DFT results

[r2SCAN+rVV10] adsorbate-free W (110) facet, Cl atom (in Cl3Ti; bonded to Ti) of the adsorbed product of the step TiCl4 → TiCl3* + Cl*, adsorbed at an areal density of 0.88/nm² (remark: the product may have lower forms): length of the Cl–Ti bond = 2.22 Å, height along the surface normal, measured from the adsorbate-free slab's topmost heavy atom = 3.8 Å
[PBEsol] Mo3Si in #223, random substitution of molybdenum by chlorine, 8% of Mo sites, equivalent to 6.2 per 100 total lattice sites (remark: many defects may have changed form on relaxing): shortest Cl–Cl distance = 2.56 Å, d_min(Cl–Si) = 2.41 Å, d_min(Cl–Mo) = 2.33 Å, shortest Si–Si distance = 3.73 Å, d_min(Si–Mo) = 2.44 Å, shortest Mo–Mo distance = 2.36 Å
[r2SCAN molecular dynamics] rearranged form of bare β-Si3N4(0001), one impact of a neutral 25 eV N atom, incident along the normal, aimed at a point 0.1 Å from the highest Si atom, on a line that passes 0.10 Å from Si 0.6 Å below the top and 1.66 Å from N at the top, slab at 0 K, depths below the host's highest atom, negative above it (remark: one trajectory, not a mean): increase in potential energy at t = 26.6 fs = 9.32 eV, increase in potential energy at t = 36.4 fs = 15.52 eV, increase in potential energy at t = 45.6 fs = 16.50 eV, increase in potential energy at t = 85.8 fs = 12.51 eV, increase in potential energy at t = 208.7 fs = 6.08 eV
[r2SCAN+rVV10] bilayer-stepped 4H-SiC(0001), otherwise H-saturated, reaction GeH4(g) → GeH3* + H* (dissociative adsorption) at two neighbouring atoms of a step's edge (bare C and bare C), periodic surface cell, 2.62 nm²: zero-point energy correction to the adsorption energy before reaction = 0.02 eV, zero-point correction to ΔE_rxn, from the separated reactants to the product = 0.19 eV
[LAK on r2SCAN geometries] substitutionally Cl-doped w-CdS (P6_3mc), Cl on 6.25% of the S sites, 1.2×10²¹ cm⁻³, periodic impurity array (q = 0), undoped r2SCAN+rVV10 latt. params., w/o SOC (remark: not checked against measurements): band velocity at the Fermi surface normalized to the undoped band's (corrected for the dopant array's band folding) = 0.99, band-unfolding weight on the Fermi surface = 93 %, fraction of the band's weight on chlorine at the Fermi surface = 4.5 %, projection of the pristine host band onto the atom the dopant replaces, at the Fermi surface = 3.3 %
[HISS] P replacing one Si atom near the interface of the Si2N2O/Si(001) stack after H addition, at a depth of 3.5 Å in the Si from interface 1 (remark: one site in one model; an unsure charge correction; the same calculation in HSE06 missed its lab check): +2/+1 CTL with respect to the VBM of Si = 0.87 eV
[PBEsol] Ir in Fm-3m, solute Co on the (111) surface, unreconstructed, with the B step (close-packed, with a triangular microfacet), on the vicinal (332) surface with terraces 12.5 Å wide, one Co per 8.1 Å of step (remark: the same calculation in r2SCAN+rVV10 missed its lab check): step binding energy (most stable step site vs. most stable terrace site, positive if the step is favored) = 0.34 eV, change in step energy per unit length on moving Co from the terrace to the step = -42 meV/Å, log10 enrichment factor of the preferred step site over the preferred terrace site from dilute-limit Boltzmann statistics at 25 °C = 5.8, log10 enrichment factor of the preferred step site over the preferred terrace site from dilute-limit Boltzmann statistics at 200 °C = 3.6, log10 enrichment factor of the preferred step site over the preferred terrace site from dilute-limit Boltzmann statistics at 400 °C = 2.5
[PBEsol ΔSCF on r2SCAN+rVV10 geometries] bare β-Ga2O3(010), C atom (in C2H6N; bonded to 3 H and N; one of 2 alike) of the adsorbed product of the step Hf(NMe2)4 → Hf(NMe2)3* + NMe2*, coverage 0.73 per nm² (remark: not checked against measurements; the surface is metastable, as it has a lower form; the product may have lower forms): carbon 1s core-electron binding-energy shift relative to C bonded to 3 H and N in gaseous Hf(NMe2)4, averaged over 8 such atoms = 0.30 eV
[PBEsol ΔSCF on r2SCAN+rVV10 geometries] monoclinic HfO2(-111) hydroxylated to 2.3 bridged and 2.3 terminal OH groups/nm², surface Hf atom (bonded to 6 O, and to N of the adsorbate; 1.8 Å below the adsorbate-free surface's top heavy atom; one of 2 alike) beside the adsorbed product of the step O-Hf(C5H5)(NMe2)2* + O → O-Hf(C5H5)(NMe2)(NMeCH2)* + OH (earlier: HfCp(NMe2)3 binds at O-H and loses NMe2 as HNMe2), adsorbed at an areal density of 0.76/nm² (remark: its lab check passed, but had no case like this; its calibration, in a metal, may not carry over; the product may have lower forms; less sure for a transition metal in a compound): Hf 4f7/2 core ionization energy (relative to the vacuum level of the surface with no adsorbate, calibrated using one experimental peak) = 20.89 eV
[r2SCAN] cubic InP in #216, hafnium-vacancy pair (Hf_In–V_In), in the energetically most favorable arrangement on its migration route (remark: this method missed its lab check): trace of the relaxation volume tensor for q = -2, EF at the VBM = -19.2 Å3, relaxation volume (charge state -2, electron reservoir at the CBM) = -46.5 Å3
[HSE06 ΔSCF on r2SCAN geometries] non-crystalline In–Ga–Zn oxide with [In]:[Ga]:[Zn] = 4:1:1, In atom (neighbours O at 2.07, 2.15, 2.18 and 2.19 Å; H at 1.82 Å; nearest metal Zn at 2.88 Å; 1.82 Å from the defect) at an O vacancy holding one H (charge -1; as H on metal; the missing O was bonded to 3 In; nearest metals In at 1.4 Å, In at 2.2 Å, In at 2.6 Å, In at 3.6 Å and Ga at 3.8 Å) (remark: not checked against measurements; a learned potential made the glass; metals trap two of the electrons, and in HSE06 such forms are almost never as stable as charge +1; includes a lasting rearrangement of the glass; without the cell's charged background, about 0.2 eV higher per unit of positive charge): ΔEB(In 3d) with respect to the pristine-film In average = -0.17 eV
[HSE06] ZrSiO4 in I41/amd, N on O's site next to a vacancy of O, charge +2, spin 1/2, about Cs symmetry, nucleus: Zr with 6 O at 2.05 to 2.33 Å and 1 N at 2.23 Å, 2.23 Å from the atom with the most spin (remark: the isotropic part is numerically unsure by about 3 MHz; the isotropic part lacks core polarization): ⁹¹Zr isotropic hyperfine coupling constant = 14.9 MHz
[HISS] interstitial carbon near the 4H-SiC(0001)/Al2O3 interface, 3.1 Å into the amorphous Al2O3 from interface 1, the Si face, (0001), of 4H-SiC against Al2O3, bonded to 1 Al + 2 O at charge +2, bonded to 4 Al at charge -4 (remark: one site in one model; includes a wider rearrangement of the stack; the defect moves or rebonds away from this site; not converged with the cell's size; its depth differs with its charge; the same calculation in HSE06 missed its lab check): (-3/-4) charge transition level above the VBM of 4H-SiC = 2.58 eV
[r2SCAN+rVV10] dimerized silicon (100)-(2×1) with one Si–H bond per dimer atom, reaction Si-H* + Ti(OMe)4 → Si-Ti(OMe)3* + MeOH (ligand exchange on a hydrogen-ended surface), slab area 1.18 nm² per cell (remark: its k-points omit Γ, so the gap may be too wide): vacuum-referenced LUMO level of the slab after the step and desorption of any gaseous product = -2.85 eV
[r2SCAN+rVV10 + harmonic transition-state theory on rescaled r2SCAN geometries and vibrations] TaN in P-62m, Br migration by the interstitial mechanism, at rest Br takes a site of N and pushes that atom out, in the fastest direction, along [001] (remark: not checked against measurements; the small cell strains the interstitial, raising its energy; the small cell strains the saddle, raising its energy; one saddle of the network is mostly a move of host atoms, with an assumed prefactor; a lower path may have been missed; most of the impurity would be trapped at vacancies, so a measured diffusivity would be lower): base-10 logarithm of the diffusivity D (m²/s) at 100 °C = -56.9, base-10 logarithm of the diffusivity D (m²/s) at 400 °C = -34.3, base-10 logarithm of the diffusivity D (m²/s) at 800 °C = -23.9, apparent activation energy of the diffusion coefficient at 400 °C = 3.75 eV, log₁₀[D₀/(m² s⁻¹)] at 400 °C = -6.2
[rev-vdW-DF2] OC(O)CC(O)O(ads) → CC(O)O(ads) + CO2(ads) on Pt(111): transition-state C–C bond length for the bond being broken = 2.02 Å, modulus of the imaginary harmonic frequency of the transition structure on a rigid slab = 578 cm⁻¹, net Bader charge on the adsorbate in the activated complex = -0.79 e, ΔZPE‡ (forward) = -0.07 eV